First-principles data

compound  theory  valence offset (film less substrate) [eV]  conduction offset (film less substrate) [eV]
LiF(100) on LaCuOS(102), lattice match 2  r2SCAN+rVV10 with HSE06 band edges  -5.01  3.98
PbF$_{2}$(111) on GaAs(111)B, lattice match 2  r2SCAN+rVV10 with HSE06 band edges  -3.79  0.328
ScPdSb(100) on LaOBr(001)  r2SCAN+rVV10 with HSE06 band edges  4.20  -0.423
MgF$_{2}$(100) on Te$_{2}$SO$_{7}$(010)  r2SCAN+rVV10 with HSE06 band edges  -1.65  3.16
AlSb(110) on BaNb$_{2}$O$_{6}$(010)  r2SCAN+rVV10 with HSE06 band edges  3.95  1.17
hexagonal CdSe(0001)A on SnSb$_{2}$Te$_{4}$(0001)  r2SCAN+rVV10 with HSE06 band edges  -0.474  0.765
KBr(110) on RbLaO$_{2}$(0001), lattice match 2  r2SCAN+rVV10 with HSE06 band edges  -3.77  -3.00
P4mm BaTiO3(110) on I4/mmm Ba2ZrO4(001)  r2SCAN+rVV10 with HSE06 band edges  -1.02  -2.34